Calculations on the N_i^0 defect in HgZnC4N4Se4 [P1, no. 1] (28 atoms/cell) with LDA+U yield a total spin moment per cell of 1 μ_B and a maximum site-projected spin moment of 0.162 μ_B.
With PBEsol, we obtain for the Vac_O^0 defect (next to 2 Mn and 1 Pd) in MnPdO4 [P21/c, no. 14] (36 atoms/cell) (remark: doubtful: it relaxed to a cell whose proportions differ from the given one's by over 8%) a total spin moment per cell of 0.000 μ_B and a maximum site-projected spin moment of 2.305 μ_B.
Calculations on the Zr_Ti defect (next to 4 Pt, 4 Ti and 4 Zn) in Ti3Pt2Zn [Pmma, no. 51] (sublattice concentration 1/12) with HSE06 (remark: doubtful) yield a total spin moment per cell of 8.463 μ_B and a maximum site-projected spin moment of 0.872 μ_B.
With PBEsol, we obtain for the S_Se defect (4-fold site) in triiron tetraselenide [R-3, no. 148] (sublattice concentration 1/16) a total spin moment per cell of 16.53 μ_B and a maximum site-projected spin moment of 1.491 μ_B.
With PBEsol+SOC, we obtain for the Fe_Ge defect in NaGaGeS4 [I-4, no. 82] (sublattice concentration 1/4) a total spin moment per cell of 3.997 μ_B, a maximum site-projected spin moment of 2.872 μ_B and a maximum absolute site-resolved orbital moment m_orb of 0.027 μ_B.
Calculations on a neutral S-on-Bi antisite (3-fold site) in a sheet of Bi2Sb2S3Se3 (30-atom cell) with PBEsol+D3(BJ) yield a total spin moment per cell of 1 μ_B and a maximum site-projected spin moment of 0.216 μ_B.
Calculations on the Ta_Ga defect in chalcopyrite copper gallium diselenide [I-42d, no. 122] (sublattice concentration 1/10) with r²SCAN+D3(BJ)-ATM yield a total spin moment per cell of 2 μ_B and a maximum site-projected spin moment of 1.109 μ_B.
With r²SCAN+D3(BJ), we obtain for the Vac_Sn^0 defect in Cs2SnBrI3 [Immm, no. 71] (35 atoms/cell) (remark: doubtful) a total spin moment per cell of 0.500 μ_B and a maximum site-projected spin moment of 0.062 μ_B.
With LDA, we obtain for the Vac_Ba^0 defect (4-fold site) in Ba3PtO4 [I4/mmm, no. 139] (32 atoms/cell) a total spin moment per cell of 2 μ_B and a maximum site-projected spin moment of 0.291 μ_B.
With EV93, we obtain for the Ce_Sr defect in strontium orthostannate [P42/ncm, no. 138] (sublattice concentration 1/8) (remark: doubtful: the moment doesn't fit the electron count, so bands are partly filled on this k-mesh) a total spin moment per cell of 1.251 μ_B and a maximum site-projected spin moment of 0.998 μ_B.
Calculations on the Ta_Lu defect in scheelite-type lutetium orthovanadate (sublattice concentration 1/4) with LDA+U yield a total spin moment per cell of 2 μ_B and a maximum site-projected spin moment of 0.964 μ_B.
With PBEsol, we obtain for the Bi_Se defect in CdZn2SSe2 [I-4m2, no. 119] (sublattice concentration 1/10) a total spin moment per cell of 1 μ_B and a maximum site-projected spin moment of 0.201 μ_B.
With r²SCAN+rVV10, we obtain for the P_O defect in BaSr2GaO4F [I4/mcm, no. 140] (sublattice concentration 1/16) a total spin moment per cell of 1 μ_B and a maximum site-projected spin moment of 0.366 μ_B.
With Hartree-Fock, we obtain for Au substituting for In in delafossite CuInO2 [R-3m] (1 in 7) a total spin moment per cell of 2 μ_B and a maximum site-projected spin moment of 1.142 μ_B.
With r2SCAN, we obtain for the Nb_Ge defect in MgLa2GeO6 [R-3, no. 148] (sublattice concentration 1/4) a total spin moment per cell of 1 μ_B and a maximum site-projected spin moment of 0.450 μ_B.
Calculations on Si substituting for P (4-fold site) in RbZn4P3 [R-3m] (1 in 12) with r2SCAN (remark: doubtful: the moment doesn't fit the electron count, so bands are partly filled on this k-mesh) yield a total spin moment per cell of 0.556 μ_B and a maximum site-projected spin moment of 0.107 μ_B.